Crystal, Symmetry, Case, Theory, Remark, Result
HfO2, Pca21, "Sr on Hf's site next to interstitial H, charge -1, C1 symmetry", PBEsol at r²SCAN's lattice, the structure may be metastable in r2SCAN, d(H–O) at the defect 0.989 Å; d(H···O) from the defect H to the closest acceptor it faces 2.035 Å
C-type yttrium(III) oxide, -, "germanium dopant on an yttrium site adjacent to hydrogen in an interstitial position, charge state 0, C1 symmetry", r2SCAN meta-GGA, -, d(H–O) at the defect 1.003 Å; total spin magnetic moment 0 Bohr magnetons
Cu2O (dicopper oxide), Pn-3m, "sodium dopant on a copper site adjacent to hydrogen in an interstitial position, charge state +1, C1 symmetry", PBEsol at r²SCAN's lattice, the structure may be metastable in r2SCAN, d(H–O) at the defect 1.002 Å
quartz-type germanium oxide, -, "missing germanium atom adjacent to hydrogen in an interstitial position, charge state -1, C1 symmetry", r2SCAN meta-GGA, -, "H–O bond length at the defect (72-site supercell, single k-point) 1.020 Å; r(H···O) (defect H to nearest acceptor it faces, 72-site cell, 1×1×1 k-mesh) 1.587 Å; O–O bond length at the defect (72-site supercell, single k-point) 1.470 Å; total spin magnetic moment 0 Bohr magnetons"